Computed values

Formula, Symmetry, Method, Result
F₂Mg₂O₃Se, "Pnma, no. 62", r²SCAN, hole mass (along a) 3.5 m_e; hole mass (along c) 4.5 m_e; hole mass (along b) 19 m_e
Ge₂O₈PaY, "I4̄m2, no. 119", r²SCAN, hole mass (in the ab plane) 1.6 m_e; hole mass (along c) 8.9 m_e
FrMgBr3, P63/mmc, r²SCAN+rVV10, hole mass (in the ab plane) 1.6 m_e; hole mass (along c) 2.1 m_e
BiInO₄, "P2/c, no. 13", r²SCAN, hole mass (at 37° from a) 2.2 m_e; hole mass (along b) 9.1 m_e; hole mass (at 37° from the normal to the ab plane) 13 m_e